DFT-HSE06 run on TiMnGa (I4mm) finished: ΔE_f = 0.15 eV/atom
DFT (LDA) run on Mo2PtCu (Pmm2) finished: ΔE_f = -0.08 eV/atom
HSE06+D3 run on HfZr2SSe5 (Cm) finished: theoretical density = 5.729 g/cm3, mean NN distance = 2.608 angstrom, lattice constant a = 6.475 angstrom, unit-cell parameter b = 11.22 angstrom, cell length c = 6.286 angstrom, cell angle beta (conventional cell) = 90.08 °
r2SCAN+D3(BJ) run on CaC4Se4 (I41/amd) (remark: doubtful) finished: directionally averaged hole effective mass (harmonic mean) = 1.215 m₀
DFT-HSE06 run on zircon-type HfSiO4 finished: calculated band gap = 7.23 eV; vs expt.: HfSiO4 (amorphous): band gap = 6.0 eV
DFT-HSE06 run on SnSiO4 (I-4) finished: volume = 18.4 A^3/atom
DFT-HSE06 run on TaZn2Si (P4/mmm) (remark: without LO-TO splitting) finished: highest Γ-point phonon frequency = 288 cm⁻¹
rVV10 run on LaYPtPd (F-43m) finished: ΔE_f = -0.99 eV/atom
DFT-HSE06 run on BaMgAg2 (R-3m) finished: volume = 29.3 A^3/atom
DFT-HSE06 run on Y2H2SOSe2 (Pm) finished: calculated band gap = 2.61 eV
BLYP run on Pd3Sn (Pmmn) finished: density of states within about 0.2 eV of the Fermi energy = 0.377 states/eV per atom
GFN1-xTB (tight binding) run on InGa5As5Sb (P3m1) finished: softest optical mode frequency at q = 0 (negative if unstable) = 23.49 cm⁻¹
DFT-r2SCAN run on Zn2STe (P3m1) finished: lattice constant a = 4.076 angstrom, cell length c = 13.31 angstrom, theoretical density = 5.034 g/cm3, mean NN distance = 2.436 angstrom
DFT-r2SCAN run on Ca2La4CoNi3 (Cm) finished: calculated band gap = 0.00 eV
TASK run on HfTiPt2W2 (Imm2) finished: density of states within about 0.2 eV of the Fermi energy = 0.875 states/eV per atom
PET-MAD-S 1.6 (machine-learned potential) run on ScZr2Al (I4/mmm) finished: volume = 21.3 A^3/atom